Simulation summary

pristine TiN(100), reaction [C2H3O2]* + MoO2Cl2 → Cl* + [C2H3O2]MoO2Cl* at a full inhibitor layer of acetic acid (bound by AcOH → C2H3O2* + ½ H2; 5.6 per nm²), 1.78 nm² surface unit cell, gas-phase pressure of 10 Pa / transition-state theory on r²SCAN+rVV10 (remark: not checked against measurements; from a constrained structure, not a true saddle; in the adsorbed product the ligand only bridges to the surface; with estimated vibrations) / log10(k_−1/s⁻¹) for the reverse step at 400 °C: 10.5
bare W(110), reaction CH3O3S* + H2O → MeSO3H + OH* at a full inhibitor layer of methanesulfonic acid (bound by MeSO3H → CH3SO3* + ½ H2; 6.1 per nm²), 1.48 nm² cell, gas at 10 Pa / transition-state theory on r²SCAN+rVV10 (remark: this method missed its lab check on layers' densities and losses; a higher saddle may lie on the way; a lower path may exist; the top comes before the co-reactant splits) / log10(k_−1/s⁻¹) for the reverse step at 250 °C: 10.1 / log10 γ (γ = reaction probability per collision) at 250 °C: -10.2